r2SCAN meta-GGA run on Ba0.476Pb0.524TiO3 (space group P4mm), random alloy finished: formation enthalpy = -2.95 eV/atom
r²SCAN with HSE06 band edges run on Mg3HgS4 (space group Pmn21), Mg vacancy, site 4b at 0.25 0.67 0.0 (remark: further charges may be stable) finished: unpaired-electron count n_unp at a net charge of +3 = 1, unpaired-electron count n_unp at a net charge of +2 = 0.00, unpaired-electron count n_unp at a net charge of -1 = 1, unpaired-electron count n_unp at a net charge of -2 = 0.00